harmonic transition-state theory on rev-vdW-DF2 predicts that the reaction HfBr* → Hf* + Br* on Si-terminated HfSi(210) (axes b < c < a) (remark: this method missed its lab check on barriers) has a log10(kf/s⁻¹) at 200 °C of 2.0, a log10(kf/s⁻¹) at 300 °C of 3.8, a log10(kf/s⁻¹) at 400 °C of 5.1 and a log10(k_rev/s⁻¹) at 300 °C, per site at unit coverages of 12.1.
DFT-LDA predicts that tetragonal (P42/nmc) Hf0.5Zr0.5O2 with Ti on 6.25% of the cation sites (clamped to the polar phase's (111) plane at -2% biaxial strain, in its own lowest orientation, one quasi-random Hf15Zr15Ti2O64 cell) (remark: not checked against measurements; the tetragonal cell is distorted, and is tetragonal only on average) has a pseudocubic lattice parameter, shortest axis of 5.025 Å, an intermediate-length cell edge in the pseudocubic setting of 5.049 Å and a largest pseudocubic lattice parameter of 5.164 Å.
r2SCAN+rVV10 predicts that the etch step (*O)2SiF2 + FNO(g) → (*O)SiF3 + *ONO (FNO breaking the Si-O back bond; once the site has reacted with 1 HF) on low-cristobalite SiO2(101) carrying 4.9 single silanol (≡Si–OH) sites per nm² (1.63 nm² cell) has a length of the new silicon–fluorine bond in the reaction product of 1.56 Å and a length of the new oxygen–nitrogen bond in the reaction product of 1.66 Å.
GGA-PBEsol predicts that the band of the twist of GeH2 bonded to two Si (mixed with the wag of GeH2 bonded to two Si; one mode per cell) at the reacting site before the step Cl* + H* → HCl(g) (with one atom from each of two neighbouring top atoms that aren't dimerised (SiH-Cl and GeH-H); each site atom also has an outer H) on H/Si(001)-(2×1) (fully covered apart from the reacting sites) (2.4 nm² cell) (remark: not checked against measurements; rough, from few k-points) has an IIR per cell (in-plane, x + y) of 230 km/mol.
HSE06 on r2SCAN geometries predicts that Ga-doped Si3Ge (P-4m2, 2.08% of Si sites substituted, 7.5×10²⁰ cm⁻³) (ordered alloy, periodic array of neutral dopants, site beside 2 Si and 2 Ge, at the undoped r2SCAN lattice, site symmetry mm2, no spin-orbit coupling) (remark: not checked against measurements; another form is close in energy, and other methods may prefer it) has an energy of the conduction valley at 0.33 of the way from Γ to Z relative to the band edge (undoped host) of 0.179 eV and a change on doping in the energy of the conduction valley at 0.33 of the way from Γ to Z relative to the band edge of -0.001 eV.
rev-vdW-DF2//r2SCAN+rVV10 predicts that the reaction Mo(CO)6 → Mo(CO)5* + CO at a full inhibitor layer of CF3COOH (bound by CF3COOH + NH2* → C2O2F3* + NH3; 3.4 per nm²) on amorphous Si3N4 film surface with NH2 and NH site densities of 4.3 and 4.3 nm⁻², respectively (1.16 nm² cell) (remark: not checked against measurements; from a constrained structure, not a true saddle; its edge-sharing tetrahedra may be unusually reactive; one patch of a glass that a learned potential made; the slab has a lower form) has a transition-state energy relative to the separated reactants of 1.59 eV, a barrier height measured from the adsorbed state of 1.99 eV and an inhibitor-induced shift in transition-state energy (inhibited minus uninhibited surface, each at its best site) of 0.93 eV.
ωB97X-D3(BJ) predicts that gaseous Zr(SiMe3)Cl3 (name: trichloro(trimethylsilyl)zirconium) has a zirconium–silicon distance of 2.670 Å, a central atom–ligand distance d(Zr–Cl) of 2.326 Å, an angle Cl-Zr-Cl of 117 ° and a bond angle ∠(Cl–Zr–Si) of 100 °.
ωB97M(2)//PBE0-D3(BJ) predicts that the gas-phase reaction SnH2(PMe3) → SnH2 + PMe3 (remark: not checked against measurements) has a bond dissociation enthalpy, ΔH_298 of 115.7 kJ/mol.
r2SCAN+rVV10//rev-vdW-DF2 predicts that the bond scission of adsorbed SiH3OH that gives SiH3* and OH* on the Si-terminated (110) surface of Mo5Si3 (remark: not checked against measurements) has a surface reaction energy ΔE, each adsorbate in its own cell of -0.27 eV.
r²SCAN predicts that a Ni_i center in α-Al2O3 (charge 0) has an average net Bader charge of 2 oxygen atoms at a distance of 1.8 Å from the defect centre of -1.58 e, an average net Bader charge of 2 aluminum atoms at a distance of 2.2 Å from the defect centre of 2.48 e, an average net Bader charge of 2 oxygen atoms at a distance of 2.2 Å from the defect centre of -1.67 e, a net Bader charge of one aluminum atom located 2.3 Å from the centre of the defect of 2.50 e, an average net Bader charge of 2 aluminum atoms at a distance of 2.5 Å from the defect centre of 2.52 e and a net Bader charge of one oxygen atom located 2.6 Å from the centre of the defect of -1.68 e.
r2SCAN-D4/SMD//B3LYP-D4 with no outer waters predicts that F⁻ binding to [TiF2(H2O)4]⁺ in water (giving [TiF3(H2O)3] + H2O) (remark: the same calculation in ωB97M-V/SMD missed its lab check; the method's mean absolute error on like measurements is 8.8 log units) has a log10 of the association constant at 25 °C of 17.7.
rev-vdW-DF2 predicts that cyclo[C(CHCH)CCHCHCHCH] adsorbed on Mo(321) has a shortest adsorbate-to-substrate C–Mo bond distance of 2.18 Å, a shortest adsorbate-to-substrate H–Mo bond distance of 2.00 Å, a r(C–H) within the adsorbate of 1.16 Å and a d_max(C-C) within the adsorbate of 1.50 Å.
r2SCAN+rVV10 gives a neutral Sb atom on Ge's site in clean Ge(001)-2×1 (1.28 nm² cell) a d_avg of the Sb–host bonds with Sb in atomic layer 6 of 2.63 Å and a mean length of the Sb atom's bonds to the host (in the ninth atomic layer) of 2.62 Å.
r2SCAN+rVV10//rev-vdW-DF2 gives AlH3F_ads + WOF3_ads → WHOF3_ads + AlH2F_ads over W(110) (remark: this method puts whole depositions too far uphill) a surface reaction energy ΔE, each adsorbate in its own cell of 0.74 eV.
RPBE + dilute-defect thermodynamics with r2SCAN vibrations gives a V_Al center in Al-Ta compound Al3Ta (space group I4/mmm, tetragonal) (site of multiplicity 4 and symmetry -4m2, D022 structure) (remark: the same calculation in r2SCAN missed its lab check on diffusion in compounds) a lg cd at thermal equilibrium, 400 °C, stoichiometric material, cd per lattice site of -13.4, a lg cd at thermal equilibrium, 400 °C, +0.2 at.% Al off stoichiometry, cd per lattice site of -15.2 and a lg cd at thermal equilibrium, 400 °C, +0.2 at.% Ta off stoichiometry, cd per lattice site of -12.0.
DD-PBE0 gives interstitial O in a non-crystalline In-Ga-Zn mixed oxide (In:Ga:Zn = 4:2:3 by moles of metal) (at a site where it rests at charge 0 as a peroxide ion, with O bonded to Ga at 1.92 Å, Zn at 2.08 Å, and O bonded to Zn at 1.94 Å, Zn at 1.99 Å) (remark: a learned potential made the glass; not checked against measurements, and a related check on crystals missed; one site in one model) a (2−/0) level's depth below the conduction band minimum of 1.17 eV and a (2−/0) level relative to the valence band maximum of 1.92 eV.